Calculated properties

diamond-cubic Ge in Fd-3m, C on Ge's site next to In on Ge's site by HSE06 → binding energy for (C_Ge-In_Ge)′ formed from C_Ge× + In_Ge′ (energy cost of separating the pair) 0.61 eV
monoclinic ordered Hf0.5Zr0.5O2 in Pc, No. 7, tungsten substituting for hafnium adjacent to yttrium substituting for zirconium, ordered alloy structure by HSE06 (remark: some electrons of W_Hf–Y_Zr(-7) may be the host's own; W_Hf–Y_Zr(-7) may not be converged; some electrons of W_Hf(-6) may be the host's own; W_Hf(-6) may not be converged; the host may rearrange around W_Hf(-6)) → binding energy for Fermi energy at the conduction band edge (energy cost of separating the pair) -0.37 eV